Computed values

Crystal; System; Method; Remark; Result
amorphous SiO2 with 4.1 OH per nm²; reaction O-H* + Al(iBu)3 → O-Al(iBu)2* + isobutane (Al(iBu)3 = triisobutylaluminium), 1.45 nm² cell; ωB97M-V//r2SCAN+rVV10; "r2SCAN+rVV10 missed its lab check on barriers; one patch of a glass that a learned potential made; the reference surface relaxed to a lower form; the slab has a lower form"; transition-state energy (relative to the separated reactants) -0.94 eV
organosilicate glass (SiCOH) with CH3/Si = 1 (Si22C22O33H66 model); reaction Si-CH3 + H2 → Si-H + CH4 of one molecule with one Si-CH3 bond, site selected for a low-lying product state, Si–C distance 1.85 Å, first shell of 3 O and 1 C for the attacked Si, 3 H and 1 Si for the leaving C, Si–C–neighbor angles 110°, 110°, 113°; r2SCAN+rVV10; "barely checked against measurements; the glass is a bond-switching model; other bonds change too; probably about 0.2 eV too low, to judge by coupled cluster on molecules"; "transition-state energy (relative to the free gas and the empty glass) 3.06 eV; activation barrier (from the molecule's lowest state beside the bond) 3.03 eV"
clean TiN(100); "reaction [C4H9S]* + Mo(cht)(CO)3 → [C4H9S]Mo(cht)(CO)2* + CO (Mo(cht)(CO)3 = tricarbonyl(cycloheptatriene)molybdenum) at a full inhibitor layer of butanethiol (bound by BuSH → C4H9S* + ½ H2; 5.6 per nm²), 1.78 nm² of surface per supercell"; r2SCAN+rVV10; "not checked against measurements; from a constrained structure, not a true saddle; the reference layer relaxed to a lower form"; transition-state energy (relative to the separated reactants) 4.77 eV
amorphous TiSi2O6; reaction Ti-O + H2O → Ti-OH + H-O of one molecule with one Ti-O bond, lowest found in a search over such bonds; r2SCAN on r2SCAN+rVV10 geometries; "barely checked against measurements; a learned potential made the glass; probably about 0.2 eV too low, to judge by coupled cluster on molecules; the search is unsure in glasses with a metal"; transition-state energy (relative to the free gas and the empty glass) -0.37 eV
a-Al2O3 with a surface OH coverage of 7.2 per nm²; "reaction Mo(CO)6 → Mo(CO)5* + CO at a full inhibitor layer of ethanethiol (bound by EtSH + OH* → C2H5S* + H2O; 4.5 per nm²), 1.11 nm² of surface per supercell"; HSE06-D3(BJ)//r2SCAN+rVV10; "not checked against measurements; from a constrained structure, not a true saddle; one patch of a glass that a learned potential made; the slab has a lower form"; "transition-state energy (relative to the separated reactants) 2.29 eV; activation barrier (from the adsorbed state) 2.84 eV"
a-Ta2O5 with a surface OH coverage of 4.7 per nm²; "reaction Ru(tmm)(CO)3 → Ru(tmm)(CO)2* + CO (Ru(tmm)(CO)3 = tricarbonyl(trimethylenemethane)ruthenium) at a full inhibitor layer of (dimethylamino)trimethylsilane (bound by SiMe3(NMe2) + H* → SiC3H9* + C2H7N; 3.9 per nm²), 1.27 nm² of surface per supercell"; ωB97M-V//r2SCAN+rVV10; "not checked against measurements; from a constrained structure, not a true saddle; one patch of a glass that a learned potential made; the slab has a lower form"; "transition-state energy (relative to the separated reactants) 5.10 eV; activation barrier (from the adsorbed state) 5.72 eV; shift of the transition-state energy by the inhibitor (inhibited less uninhibited surface, each at its best site) 4.46 eV"
a-HfO2 with a surface OH coverage of 6.7 per nm²; reaction O-H* + MoOF4 → O-MoOF3* + HF, 1.19 nm² of surface per supercell; rev-vdW-DF2//r2SCAN+rVV10; "r2SCAN+rVV10 missed its lab check on barriers; one patch of a glass that a learned potential made; the products lie above the transition state; the saddle covers only part of the step"; transition-state energy (relative to the separated reactants) -1.23 eV
a-Si3N4 slab terminated by NH2 (4.3 nm⁻²) and NH (4.3 nm⁻²); "reaction N-H* + Hf(MeCp)2Me(OMe) → N-Hf(MeCp)2Me* + MeOH (Hf(MeCp)2Me(OMe) = methoxo(methyl)bis(methylcyclopentadienyl)hafnium) at a full inhibitor layer of acetylacetone (enol) (bound by Hacac + NH2* → C5H7O2* + NH3; 3.4 per nm²), 1.16 nm² of surface per supercell"; rev-vdW-DF2//r2SCAN+rVV10; "not checked against measurements; from a constrained structure, not a true saddle; its edge-sharing tetrahedra may be unusually reactive; one patch of a glass that a learned potential made; the slab has a lower form"; "transition-state energy (relative to the separated reactants) 7.92 eV; activation barrier (from the adsorbed state) 8.64 eV; shift of the transition-state energy by the inhibitor (inhibited less uninhibited surface, each at its best site) 7.84 eV"
Cu2O(100) model of the Cu native oxide, with 5.6 bridging OH sites per nm²; "reaction Ru(EtCp)2 → C14H17Ru* + H* (by C-H scission, and then H2O leaves to the gas; Ru(EtCp)2 = bis(ethylcyclopentadienyl)ruthenium) at a full inhibitor layer of bis(dimethylamino)dimethylsilane (bound by SiMe2(NMe2)2 + H* → SiC4H12N* + C2H7N; 1.4 per nm²), less one molecule per cell,, 1.43 nm² of surface per supercell"; optB88-vdW//r2SCAN+rVV10; not checked against measurements; "transition-state energy (relative to the separated reactants) 0.32 eV; activation barrier (from the adsorbed state) 1.76 eV; shift of the transition-state energy by the inhibitor (inhibited less uninhibited surface, each at its best site) -0.17 eV; reaction energy (from the separated reactants to the adsorbed products) -0.05 eV; reaction energy (from the separated reactants to the separated products) -0.36 eV"
bare (111) face of copper; "reaction [C4H10N]* + Ru(EtCp)2 → EtCp* + [C4H10N]Ru(EtCp) (Ru(EtCp)2 = bis(ethylcyclopentadienyl)ruthenium) at a full inhibitor layer of butylamine (bound by BuNH2 → C4H10N* + ½ H2; 6.1 per nm²), 1.48 nm² of surface per supercell"; optB88-vdW//r2SCAN+rVV10; "not checked against measurements; a surface atom is drawn up, over an unknown barrier; an inhibitor lifts off the surface, over an unknown barrier; from a constrained structure, not a true saddle"; "transition-state energy (relative to the separated reactants) 4.98 eV; activation barrier (from the adsorbed state) 5.53 eV"
amorphous Si28B6P4O75 (BPSG, 3 B : 2 P : 14 Si); reaction Si-O + H2 → Si-H + H-O of one molecule with one Si-O bond, breaking one 1.6 Å bond, chosen for its low saddle-point energy, between an attacked Si with 4 O ligands and a leaving O linking 2 Si at an angle of 149°; PBE0-D3(BJ) on r2SCAN+rVV10 geometries; "barely checked against measurements; the glass is a bond-switching model; other bonds change too; probably about 0.2 eV too low, to judge by coupled cluster on molecules; a higher saddle may lie on the way"; "transition-state energy (relative to the free gas and the empty glass) 1.61 eV; activation barrier (from the molecule's lowest state beside the bond) 1.49 eV"
Ru(0001) surface covered by disordered RuO2 with 3.8 OH/nm² (Ru native-oxide model); "reaction [C4H12NSi]* + Ru(tmm)(CO)3 → [C4H12NSi]Ru(tmm)(CO)2* + CO (Ru(tmm)(CO)3 = tricarbonyl(trimethylenemethane)ruthenium) at a full inhibitor layer of bis(dimethylamino)dimethylsilane (bound by SiMe2(NMe2)2 + H* → SiC4H12N* + C2H7N; 1.9 per nm²), 1.57 nm² of surface per supercell"; rev-vdW-DF2//r2SCAN+rVV10; "not checked against measurements; an unconfirmed saddle; its electronic state is in doubt; one patch of a glass that a learned potential made"; "transition-state energy (relative to the separated reactants) 1.55 eV; activation barrier (from the adsorbed state) 2.02 eV"
organosilicate glass (SiCOH) with two methyl groups to three Si (modelled as Si27C18O45H54); reaction Si-CH3 + HF → Si-F + CH4 of one molecule with one Si-CH3 bond, mean over 3 typical bonds; r2SCAN on r2SCAN+rVV10 geometries; "barely checked against measurements; the glass is a bond-switching model; probably about 0.2 eV too low, to judge by coupled cluster on molecules"; "transition-state energy (relative to the free gas and the empty glass) 1.52 eV; activation barrier (from the molecule's lowest state beside the bond) 1.87 eV"
amorphous SiOC (9 at.% C, no H, modeled as Si42C10O64); reaction Si-O + H2 → Si-H + H-O of one molecule with one Si-O bond, scission of a representative 1.63 Å bond, with 4 O around the attacked silicon and 2 Si subtending 134° at the leaving oxygen; r2SCAN+rVV10; "barely checked against measurements; the glass is a bond-switching model; probably about 0.2 eV too low, to judge by coupled cluster on molecules"; "transition-state energy (relative to the free gas and the empty glass) 2.61 eV; activation barrier (from the molecule's lowest state beside the bond) 2.55 eV"
bare (0001) face of ruthenium; "reaction [C5H14NSi]* + Ru(dmpd)2 → dmpd* + [C5H14NSi]Ru(dmpd)* (Ru(dmpd)2 = bis(2,4-dimethylpentadienyl)ruthenium) at a full inhibitor layer of (dimethylamino)trimethylsilane (bound by SiMe3(NMe2) → SiC5H14N* + ½ H2; 1.9 per nm²), 1.57 nm² of surface per supercell"; r2SCAN+rVV10; "not checked against measurements; from a constrained structure, not a true saddle"; "transition-state energy (relative to the separated reactants) 3.23 eV; activation barrier (from the adsorbed state) 3.56 eV"
Zn2SiO4 in the amorphous state; reaction Zn-O + H2O → Zn-OH + H-O of one molecule with one Zn-O bond, at one 2.09 Å bond picked for a low product, with the attacked Zn bonded to 4 O, and the leaving O to 1 Si and 2 Zn at angles of 97° and 137° to the bond; PBE0-D3(BJ) on r2SCAN+rVV10 geometries; "barely checked against measurements; a learned potential made the glass; probably about 0.2 eV too low, to judge by coupled cluster on molecules; the search is unsure in glasses with a metal; a higher saddle may lie on the way"; "transition-state energy (relative to the free gas and the empty glass) -0.29 eV; activation barrier (from the molecule's lowest state beside the bond) 0.70 eV"